DFT results

## TlAgS (Pnma)
PBE results
density: 7.53 g/cm³
energy above competing phases: 17 meV/atom
cohesive energy: 2.75 eV/atom